Calculated properties

formula, symmetry, theory, result
Hf5O2, C2/c, r2SCAN meta-GGA, nearest-neighbour bond length d(Hf–O) 2.23 Å
Ra2LaAmO6 (radium lanthanum americium oxide), "I4/m, tetragonal", r2SCAN meta-GGA, nearest-neighbour bond length d(Am–O) 2.14 Å; nearest-neighbour bond length d(La–O) 2.38 Å; nearest-neighbour bond length d(Ra–O) 2.90 Å
Zr4AlAs (zirconium aluminum arsenide), "P4/mcc, tetragonal", r2SCAN meta-GGA, nearest-neighbour Al–Al distance 2.75 Å; nearest-neighbour As–As distance 2.75 Å; nearest-neighbour bond length d(Zr–As) 2.84 Å
La4Bi2AsP, "P2/m, monoclinic", r²SCAN+rVV10, nearest-neighbour bond length d(La–P) 3.08 Å; nearest-neighbour bond length d(La–As) 3.10 Å; nearest-neighbour bond length d(La–Bi) 3.27 Å
RbAg3HfS4 (rubidium silver hafnium sulfide), "P-43m, cubic", r²SCAN+rVV10, nearest-neighbour bond length d(Hf–S) 2.38 Å; nearest-neighbour bond length d(Ag–S) 2.63 Å; nearest-neighbour bond length d(Rb–S) 3.07 Å
GaAl3Sb4, P-43m, r²SCAN+rVV10, nearest-neighbour bond length d(Ga–Sb) 2.65 Å; nearest-neighbour bond length d(Al–Sb) 2.66 Å
Y2MgIr5B2 (yttrium magnesium iridium boride), "P4/mbm, tetragonal", r2SCAN meta-GGA, nearest-neighbour bond length d(Ir–B) 2.21 Å; nearest-neighbour bond length d(Y–B) 2.74 Å; nearest-neighbour bond length d(Mg–Ir) 2.76 Å
Rb2NbCl6, I4/mmm, r²SCAN+rVV10, nearest-neighbour bond length d(Nb–Cl) 2.38 Å; nearest-neighbour bond length d(Rb–Cl) 3.49 Å
CaRhCuGe2 (calcium rhodium copper germanide), "I-4m2, tetragonal", r2SCAN meta-GGA, nearest-neighbour bond length d(Cu–Ge) 2.44 Å; nearest-neighbour bond length d(Rh–Ge) 2.44 Å; nearest-neighbour bond length d(Ca–Ge) 3.19 Å
K2PaI2Br4, "C2/m, monoclinic", r²SCAN+rVV10, nearest-neighbour bond length d(Pa–Br) 2.79 Å; nearest-neighbour bond length d(Pa–I) 3.04 Å; nearest-neighbour bond length d(K–Br) 3.38 Å
Hf6BSb2, "P-62m, hexagonal", r2SCAN meta-GGA, nearest-neighbour bond length d(Hf–B) 2.52 Å; nearest-neighbour bond length d(Hf–Sb) 2.94 Å
TaFeB4, P6/mmm, r2SCAN meta-GGA, nearest-neighbour B–B distance 1.76 Å; nearest-neighbour bond length d(Fe–B) 2.33 Å; nearest-neighbour bond length d(Ta–B) 2.43 Å